DFT results

## fluorinated monoclinic HfO2(001), with 7.6 bridging F per nm², surface Hf atom (bonded to 4 O and 2 F, and to O of the adsorbate; 1.0 Å below the adsorbate-free surface's top heavy atom) beside intact adsorbed iPrOH, coverage 0.95 per nm²
PBEsol ΔSCF on r2SCAN+rVV10 geometries results
remark: its lab check passed, but had no case like this; one of several forms of this termination; the surface is metastable, as it has a lower form; its calibration, in a metal, may not carry over; less sure for a transition metal in a compound
Hf 4f7/2 core ionization energy (relative to the vacuum level of the surface with no adsorbate, calibrated using one experimental peak): 22.27 eV

## amorphous SiO2 bearing 4.1 OH groups per square nanometer, Hf atom (bonded to 4 O, and to O of the surface) of intact adsorbed Hf(OiPr)4, coverage 0.34 per nm²
r2SCAN ΔSCF on r2SCAN+rVV10 geometries results
remark: its lab check passed, but had no case like this; one small patch, and a learned potential made the glass; the surface is metastable, as it has a lower form; its calibration, in a metal, may not carry over; at best metastable, as a reacted form is lower; less sure for a transition metal in a compound
Hf 4f7/2 core ionization energy (relative to the vacuum level of the surface with no adsorbate, calibrated using one experimental peak): 21.39 eV

## clean anatase TiO2(101), Hf atom (bonded to 4 I, and to 2 O of the surface) of intact adsorbed HfI4, coverage 0.86 per nm²
HSE06 ΔSCF on r2SCAN+rVV10 geometries results
remark: its lab check passed, but had no case like this; its calibration, in a metal, may not carry over; less sure for a transition metal in a compound
Hf 4f7/2 core ionization energy (relative to the vacuum level of the surface with no adsorbate, calibrated using one experimental peak): 22.05 eV